DFT results

compound & symmetry & system & functional & remark & result \\
\hline
Cs3BAs2 & C2/c & (110) surface, d_slab = 13.5 Å & r2SCAN & - & CBM depth below vacuum 0.94 eV \\
Ti5O & C2/c & neutral titanium-site vacancy (VTi) (site 1 of 3), 36-atom supercell, Ti-rich conditions & HSE06 & doubtful: it includes the strain energy of another functional's geometry & energy of formation 2.88 eV \\
Cd4At7Cl & P1 & - & PBEsol & - & formation energy from the elements -0.64 eV per atom \\
Pt2YBaP2 & P-3m1 & - & r2SCAN & - & cell volume per atom 21.6 Å³ per atom \\
Cu2SiTe3 & Cc & - & r2SCAN & - & formation energy from the elements -0.12 eV per atom \\
Sc4Te3SeCl4 & Fmm2 & - & LDA & - & me* 1.37 m_e \\
AlB2-type hafnium diboride & - & (10-11) surface, d_slab = 6.4 Å & HSE06 & - & density of electronic states g(E) within roughly 0.2 eV on either side of the Fermi level 0.219 states/eV per atom \\
TaNa2CsSe3S & Cm & - & r2SCAN & - & enthalpy of mixing ΔH_mix from the I-42m end members CsNa2TaS4 and CsNa2TaSe4 -0.864 meV atom⁻¹ \\
InAl8 & I4/mmm & neutral Al vacancy (next to 11 Al and 1 In), 27-atom cell, Al-rich & PBEsol & doubtful & energy of formation 0.48 eV \\
In3Au3S3Te2Se & Cm & - & GAM & doubtful: this method may have relaxed the cell to another structure than the given one & cell volume per atom 32.1 Å³ per atom \\
Pb2KCsBr6 & Amm2 & - & LDA & doubtful: it includes the strain energy of another functional's geometry & formation energy from the elements -1.51 eV per atom \\
Ti2FeIr & P4/mmm & neutral Fe vacancy, 32-atom cell & MS0 & - & density of electronic states g(E) within roughly 0.4 eV on either side of the Fermi level 0.597 states/eV per atom; spin polarisation near the Fermi level 20.69 %; M_tot per cell 2.375 Bohr magnetons; maximum local spin moment 1.316 Bohr magnetons \\
ZrZnCu2Se4 & I-42m & - & MN15 & - & median optical transition energy 6.614 eV \\
Rh2LaB2N & I4/mmm & (100) surface, d_slab = 7.7 Å & MS0 & - & WF 3.70 eV \\
PdBaO3 & C2/m & (010) surface, d_slab = 8.4 Å & HSE06 & - & calculated minimum direct band gap 2.917 eV \\
ordered Bi2Se0.5Te2.5 & C2/m & - & SevenNet-0 (machine-learned potential) & - & bulk modulus B0 20 GPa \\
CuPtBa2 & R3m & - & PBEsol & - & density of electronic states g(E) within roughly 0.4 eV on either side of the Fermi level 0.734 states/eV per atom \\
Y8NSe3S3 & R-3m & - & r2SCAN+SOC & - & density of electronic states g(E) within roughly 0.4 eV on either side of the Fermi level 0.352 states/eV per atom \\
AlZrTaO6 & P42nm & neutral O interstitial, 36-atom cell, from the pure elements & MACE-MPA-0 (machine-learned potential) & - & energy of formation 1.60 eV \\
silver vanadium trioxide & P1 & tantalum atom occupying a vanadium lattice site (Ta_V) (site 3 of 4), 1 in every 8 substituted & r2SCAN & - & length of lattice vector a 3.589 Å; b 8.065 Å; lattice parameter c 9.192 Å; average distance from the impurity site to the 4 nearest atoms 1.896 Å; ΔV/V (per-atom volumes) 1.536 % \\
Al5Ti & C2/m & (010) surface, d_slab = 4.3 Å & r2SCAN & - & density of electronic states g(E) within roughly 0.2 eV on either side of the Fermi level 0.403 states/eV per atom \\
IrTiSi & P31m & tungsten atom occupying a titanium lattice site (WTi), 1 in every 9 substituted & HSE06 & - & substitution energy E_sub 2.25 eV \\
V2In2O7 & C2/m & (110) surface, d_slab = 10.3 Å & vdW-DF-cx & - & maximum local spin moment 0.000 Bohr magnetons \\
PdRuLaSi2 & I-4m2 & (100) surface, d_slab = 6.2 Å & r2SCAN+SOC & - & density of electronic states g(E) within roughly 0.2 eV on either side of the Fermi level 0.679 states/eV per atom \\